## tetragonal Hf3Ba4S10 in I4/mmm
r2SCAN+rVV10 results
volume per atom: 25.7 Å^3/atom

## rhombohedral PtMgO3 in R-3
r²SCAN results
bulk modulus B0: 177 GPa

## Y5Sb4Te in Immm
r²SCAN results
theoretical band gap: 0.00 eV

## NiSb2O4 in P42/mbc
HSE results
theoretical minimum direct band gap: 3.22 eV
mass density: 5.73 g cm⁻³
decomposition energy (negative if stable): -22 meV/atom

## rhombohedral WGd6O12 in R-3
r2SCAN+rVV10 results
shear modulus μ: 70 GPa
Young's modulus E: 182 GPa

## monoclinic P4S6 in P2_1/c
r2SCAN+rVV10 results
magnetic moment: 0.00 μ_B/atom

## rhombohedral Zr16GaY15O56 in R-3m
r²SCAN results
volume per atom: 13.1 Å^3/atom

## rhombohedral Zr8C4O3 in R-3m
r²SCAN results
formation energy from the elements: -1.75 eV/atom

## tetragonal Al16Fe3Y4 in P4/mmm
r²SCAN results
remark: the magnetic order is undecided
magnetic moment: 0.00 μ_B/atom

## SnNbO4 in Cm, interstitial Se
the study of a defect (r2SCAN, against HSE06's band edges) results
defect formation energy at mid-gap under the most favorable growth conditions: 2.51 eV
formation energy of the interstitial with the Fermi level at midgap, referenced to the pure element: 2.11 eV

## cubic TiZr6N8 in Fm-3m
r²SCAN results
mass density: 6.37 g cm⁻³
atomisation energy per atom: 7.03 eV/atom
DOS at the Fermi level: 0.244 per eV per atom

## triclinic C4H4I2 in P-1
r2SCAN+rVV10 results
mass density: 3.13 g cm⁻³
decomposition energy (negative if stable): 298 meV/atom
atomisation energy per atom: 4.14 eV/atom

## CsCl-type CoSc
r2SCAN, from the Fermi surface results
mean plasma energy ħω_p: 3.52 eV

## hexagonal AlSc4N3 in P6_3/mmc
r²SCAN results
mean linear thermal expansion coefficient at 300 K within the full quasi-harmonic approximation (r2SCAN): 8.7 ppm/K
fraction of the positive contribution to thermal expansion canceled by modes with negative Grüneisen parameters at 300 K (r2SCAN): 0.00 %

## orthorhombic AlPtAc in Pnma
r²SCAN results
bulk modulus B0: 62 GPa

## ScGa7Nb8O32 in Cm, (20-1) surface
r²SCAN results
surface energy per unit area: 0.71 J m⁻²